{"formula": "reaction NH₃* → NH₂* + H* on Ru(101̄5) precovered with 1.2 DMPD per nm²", "case": "1.69 nm² cell, dmpd: 2,4-dimethylpentadienyl", "xc": "harmonic transition-state theory on RPBE//rev-vdW-DF2", "remark": "any barrier to entering the layer is left out", "log10 of the unblocked reaction probability per gas-surface encounter at 300 °C (no blocking by the layer)": -5.5}
{"formula": "the aqueous cleavage of the Si-O bond of Si(OH)3-OTi(OH)3 (a cluster model of a silicate of Ti) by H3PO4", "case": "3 further explicit waters, etchant at 1 mol/L, associative path", "xc": "ωB97M-V/SMD//B3LYP-D4", "remark": "this method missed its lab check; the metal has fewer neighbors than in many solids, so may react far more easily than its film; the metal may hold too few waters; forms with a further bridge, which can be much lower, were left out", "Gibbs free energy barrier at 25 °C (largest rise from the reactants or any preceding minimum) [kJ mol⁻¹]": 58.7, "per-bond log10 TST rate (rate in s⁻¹) for 1 M etchant at T = 25 °C": 2.5}
{"formula": "gallium zinc oxide (amorphous, 1 Ga per 1 Zn)", "case": "Ga atom (bonded to 4 O; 3.34 Å from the defect) at an O vacancy holding one H (charge -1; as H on metal; the missing O was bonded to 2 Ga and 1 Zn; nearest metals Zn at 1.7 Å, Ga at 1.7 Å, Ga at 2.1 Å, Zn at 3.4 Å and Ga at 3.5 Å)", "xc": "LAK on r2SCAN geometries", "remark": "such values missed their lab check; a learned potential made the glass; metals trap two of the electrons", "C_Q(⁷¹Ga) [MHz]": 11.9}
{"formula": "initially clean SrO-terminated tetragonal SrTiO₃(001) slab with 7.4 HCl per square nanometre adsorbed", "case": "reaction HCl(g) → HCl(surface, split or whole), in-plane supercell area: 1.21 nm2", "xc": "r2SCAN+rVV10", "remark": "not checked against measurements; a rebuilt layer, which a real surface needn't reach", "mean differential reaction energy over the range from zero to this coverage [eV]": -1.94, "coverage-averaged reaction energy, 5.0 nm⁻² → this coverage [eV]": -1.41}
{"formula": "reaction AlH(CH3)2* → AlH(CH3)* + CH3* on Al/Sc-terminated Al3Sc(111) precovered with 2.5 (MeCp) per nm²", "case": "periodic surface cell of 2.03 square nanometres", "xc": "optB88-vdW//rev-vdW-DF2", "remark": "this method puts whole depositions too far uphill; the surface itself rearranges; the layer rearranges into a higher form than its reference, and a lower one may exist; may include a further rebuilding of the surface", "ΔEr (each adsorbed species calculated separately) [eV]": -0.15}
{"formula": "otherwise clean InN(101̄0) surface", "case": "reaction C2H5* → H* + C2H4(g) (β-hydride elimination; the group's β H atom goes to a surface N atom that is three or more bonds from its site) at two bonded surface atoms (In-C2H5 and N-H), 1.61 nm² simulation cell", "xc": "rev-vdW-DF2//r2SCAN+rVV10", "remark": "not checked against measurements", "activation energy Ea [eV]": 0.98, "activation energy of the reverse reaction starting from the adsorbed products [eV]": 1.10}
{"formula": "amorphous 5:1:3 indium-gallium-zinc oxide", "case": "O atom (neighbours Ga at 1.88 Å (which has 5 O), Zn at 1.94 Å (5 O), Zn at 2.03 Å (4 O), In at 2.31 Å (6 O); 2.54 Å from the defect) at interstitial H (charge -1; as H on metal; nearest metals Zn at 1.7 Å, Zn at 1.9 Å, In at 2.3 Å, Ga at 2.4 Å and Zn at 3.1 Å)", "xc": "LAK on r2SCAN geometries", "remark": "such values missed their lab check; a learned potential made the glass; usually not the lowest form at this charge", "¹⁷O C_Q [MHz]": 1.58, "asymmetry ηQ of the quadrupole coupling tensor": 0.48}
{"formula": "2×1-reconstructed Si(100) slab with both atoms of every dimer singly F-terminated", "case": "surface Si atom (bonded to 3 Si, and to N of the adsorbate; 1.4 Å below the adsorbate-free surface's top heavy atom) beside reacted Ta(NMe2)5 (split into C8H24FN4Ta (with F from the slab, with no bond to the surface) and C2H6N (on Si)), areal coverage of 0.85 per square nanometer", "xc": "PBEsol ΔSCF on r2SCAN+rVV10 geometries", "remark": "its lab check passed, but had no case like this; other products may be lower; less sure, as electrons probably drifted into a level that the hole pulls down", "Si 2p3/2 core ionization energy (relative to the vacuum level of the surface with no adsorbate, calibrated using one experimental peak) [eV]": 106.20, "XPS chemical shift of Si 2p3/2 from the substrate component [eV]": 0.56}
{"formula": "Sb at the Σ11 (332)[11̄0] STGB in bcc Mo", "case": "solute coverage of one atom per 0.93 nm²", "xc": "r²SCAN", "remark": "not checked against measurements", "E_seg^FS (substitutional site in bulk Mo → most stable site on either fracture surface, negative = bound) [eV]": -3.35}
{"formula": "amorphous SiO2 on amorphous InGaZnO4", "case": "Si atom (bonded to 4 O at 1.58 to 1.63 Å; 3.0 Å from the defect's centre; 2.9 Å into the amorphous SiO2 from the interface) at an O vacancy with added F (charge +1; 5.7 Å into the amorphous SiO2 from the interface) in a stack", "xc": "HSE06 ΔSCF", "remark": "atoms' shifts narrowly missed their lab check; one small model of the interface; the frozen core made Si's shifts 12% too large in test molecules", "Si 2p core-level shift relative to the same atom in the defect-free structure [eV]": 0.26}
{"formula": "gas-phase dissociative electron attachment e⁻ + Nb(iPr)F4 → Nb(iPr)F3⁻ (rearranged) + F", "xc": "r2SCAN-D4//ωB97X-D3(BJ)", "remark": "not checked against measurements; a ground state's spin is unsure", "Eth (thermochemical, 0 K) [eV]": 4.76}
{"formula": "β-Si₃N₄(0001) with 6.0 NH₂/nm² and 6.0 NH/nm²", "case": "band of the C-C stretch of CH2 bonded to C and Si (mixed with the rock of CH3 bonded to C; C-C stretch of CH3 bonded to C; the lower in wavenumber of 2 such; one mode per cell) at the reacting site after the step N-H* + Si(nPr)Cl3 → N-Si(nPr)Cl2* + HCl, slab model with a cell area of 1.5 nm²", "xc": "rev-vdW-DF2", "remark": "such values missed their lab check in r2SCAN+rVV10; the product may have lower forms", "harmonic frequency ω [cm⁻¹]": 883}
{"formula": "amorphous Ru₅₀Ta₅₀ with one Ta atom replaced by Ir", "case": "average over sites", "xc": "RPBE on r2SCAN geometries", "remark": "not checked against measurements; a learned potential made the glass; only 1 site gave a value; sites were chosen for an easy hop of the host's atom", "Em (hop into adjacent Ta vacancy) [eV]": 1.41}
{"formula": "gallium zinc oxide (amorphous, 5 Ga per 1 Zn)", "case": "Ga atom (bonded to 4 O; to 5 O without the defect; 2.06 Å from the defect) at an O vacancy with one H 2.9 Å away (charge -1; as H on metal; the missing O was bonded to 3 Ga; the metals nearest to the vacant site are Ga at 1.5 Å, Ga at 1.6 Å, Ga at 2.1 Å, Ga at 3.1 Å and Ga at 3.5 Å)", "xc": "HSE06 on r2SCAN geometries", "remark": "such values missed their lab check; a learned potential made the glass; metals trap two of the electrons", "C_Q(⁷¹Ga) [MHz]": -24.9}
{"formula": "vacancy on the Ga site near the interface of Si₃N₄ on both polar surfaces of Al₀.₂₅Ga₀.₇₅N", "case": "interface 2: N-polar Al₀.₂₅Ga₀.₇₅N(0001̄) against Si₃N₄, site 3.9 Å into Al₀.₂₅Ga₀.₇₅N with 4 N neighbours", "xc": "HSE06", "remark": "one site in one model; this method missed its lab check", "vertical transition level relative to the valence band maximum of Al₀.₂₅Ga₀.₇₅N, q = +1 → 0 [eV]": 1.68, "structural relaxation energy after vertical charging, q = +1 to q = 0 [eV]": 0.56, "vertical transition level relative to the valence band maximum of Al₀.₂₅Ga₀.₇₅N, q = 0 → +1 [eV]": 0.58, "structural relaxation energy after vertical charging, q = 0 to q = +1 [eV]": 0.54, "mass-weighted distortion ΔQ (+1/0) [amu^½ Å]": 2.0}
{"formula": "one vanadium atom on an unsupported 1T-phase TiS₂ monolayer with one sulfur vacancy on the upper side", "xc": "r2SCAN+rVV10", "remark": "this method missed its lab check; a lower state that displaces an atom of the sheet isn't counted", "adsorption energy at the most stable site, relative to the isolated atom (positive = bound) [eV]": 4.34, "adsorption energy at the most stable site relative to bulk V, negative if more stable than the bulk [eV]": 0.57, "energy at the most stable site relative to an adatom on the pristine sheet [eV]": 0.36}